Simulation summary

Crystal  Space group  Case  Theory  Result  measured
Fe2RuO5  P-3c1  -  r2SCAN+U  density 5.94 g/cm³; states at Fermi level 0.143 per eV per atom  -
monoclinic FeB₃  P2₁/m  -  r²SCAN  bulk modulus 284 GPa  -
tetragonal Ga₂Cr₉Si  P4₂/mmc  -  r²SCAN  largest atomic moment 2.41 μB; magnetisation 0.00 T; size of the spin polarisation at Fermi level 4 %; lead of parallel spins over the best other order -81 meV per magnetic atom  -
triclinic SnCd₄LiNa₇Ge₃S₁₆  P1  -  r2SCAN+rVV10  density 3.09 g/cm³; energy above competing phases 27 meV/atom; cohesive energy 3.42 eV/atom  -
cubic cobalt diarsenide (CoAs₂)  Pa3̄  -  r²SCAN  energy of formation -0.07 eV per atom  CoAs2 (marcasite, Pnnm): formation enthalpy = -22 kcal/mol (298 K)
monoclinic LiGeTe₂  P2/m  (101̄) surface plane  r2SCAN+rVV10  surface energy 0.26 J/m²  -
monoclinic AsSe₂  P2₁  -  r2SCAN+rVV10  volume 26.0 Å³ per atom  -
orthorhombic iron diboride (FeB₂)  Pnma  -  r²SCAN  shear modulus 255.2 GPa; Young's modulus 608 GPa  -
Cr3C2  Pnma  no spin  r²SCAN  density 6.93 g/cm³; cohesive energy 5.11 eV/atom; states at Fermi level 0.658 per eV per atom  Cr3C2 (Pnma): density = 6.68 g/cm³ (288 to 298 K), cohesive energy = 5.59 eV per atom (from measured formation heat and elemental cohesive energies)
trigonal Ga₂Fe₆Nb₃Zr  P3m1  (101̄1) surface plane  r²SCAN  surface energy 2.47 J/m²  -
monoclinic In₂Co₃P₄  Pm  -  r2SCAN+rVV10  volume 15.2 Å³ per atom  -
tetragonal lithium iron arsenide (LiFeAs)  P4/nmm  double counting: fixed, bands: r2scan, kelvin: 600  r2SCAN+DMFT at 600 K with a fixed double counting, paramagnetic  paramagnet's gap by DMFT 0.0 eV; paramagnet's largest lasting local moment along one axis by DMFT 1.10 μB; largest instantaneous local moment along one axis by DMFT 2.10 μB  -
orthorhombic Ni₂Gd₂O₅  Pnnm  -  r2SCAN+U  magnetisation 0.00 T; lead of parallel spins over the best other order -33 meV per magnetic atom  -
monoclinic copper diselenite (CuSe₂O₅)  C2/c  -  r2SCAN+U+rVV10  density 4.64 g/cm³; energy above competing phases -9 meV/atom  -
orthorhombic ZrY₂O₅  Pnma  -  diffusion Monte Carlo on cohesion (with LDA's fixed nodes, against r2SCAN)  correction by diffusion Monte Carlo to the cohesive energy 0.15 eV per atom  -
monoclinic ZnAg₅Cs₅As₄  P2/m  -  r²SCAN  density 4.86 g/cm³; energy above competing phases 15 meV/atom; cohesive energy 2.47 eV/atom  -